DFT results

Within r²SCAN, an N vacancy near the interface of Si3N4 on polar GaN surfaces (3.7 Å into the amorphous Si3N4 from interface 2, the N face, (000-1), of GaN against Si3N4, at a site bonded to 3 Si) (remark: one site in one model; shallow levels aren't counted; includes a wider rearrangement of the stack; the carrier is trapped on other atoms nearby) is found to have a stable charge with the Fermi level at the VBM of GaN of 3 e and a stable charge with the Fermi level at the CBM of GaN of -1 e.
N_O near the Al2O3/GaN(0001) interface (2.7 Å into the amorphous Al2O3 from interface 1, the Ga face, (0001), of GaN against Al2O3, at a site bonded to 3 Al) was studied in HISS (remark: one site in one model; shallow levels aren't counted; includes a wider rearrangement of the stack), where its stable charge with the Fermi level at the VBM of GaN equals 1 e and its stable charge with the Fermi level at the CBM of GaN equals -1 e.
a Ga dangling bond with three N back-bonds plus an added O atom near the interface between SiO2 and the polar faces of GaN (0.7 Å into the GaN from interface 1, the Ga face, (0001), of GaN against SiO2) was studied in TASK (remark: one site in one model; shallow levels aren't counted; a lower structure may be missing; the passivant also bonds to other atoms), where its stable charge with the Fermi level at the VBM of GaN equals 1 e and its stable charge with the Fermi level at the CBM of GaN equals -1 e.
Within TASK, N vacancy close to the GaN(0001)/HfO2 interface (0.9 Å into the GaN from interface 2, the N face, (000-1), of GaN against HfO2, at a site bonded to 3 Ga + 1 Hf) (remark: one site in one model; shallow levels aren't counted; the defect moves or rebonds away from this site; includes a wider rearrangement of the stack) is found to have a stable charge with the Fermi level at the VBM of GaN of 3 e and a stable charge with the Fermi level at the CBM of GaN of -1 e.
Within r²SCAN, Si on Ga's site with added H near the interface of pseudomorphic Al0.25Ga0.75N on GaN(0001) (3.6 Å into the GaN from interface 1, the Ga face, (0001), of GaN against Al0.25Ga0.75N) (remark: one site in one model; shallow levels aren't counted; the passivant doesn't stay bonded at the defect) is found to have a stable charge with the Fermi level at the VBM of GaN of 2 e and a stable charge with the Fermi level at the CBM of GaN of 0.00 e.
an N vacancy plus F close to the interface between Al2SiO5 and the (0001) face of GaN (0.8 Å into the GaN from interface 2, the N face, (000-1), of GaN against Al2SiO5) was studied in r²SCAN (remark: one site in one model; shallow levels aren't counted; includes a wider rearrangement of the stack; its depth differs with its charge), where its stable charge with the Fermi level at the VBM of GaN equals 2 e and its stable charge with the Fermi level at the CBM of GaN equals 0.00 e.